Computed values

iPrOH adsorbed on fluorinated monoclinic HfO2(-111), with 18.3 F per nm², coverage 0.76 per nm², intact / r2SCAN+rVV10 (remark: the surface is metastable, as it has a lower form; a bond of the surface opens) / adsorbate charge state from Bader charge analysis (net charge, electron gain negative) 0.11 e / vacuum-level change caused by the adsorbate -0.69 eV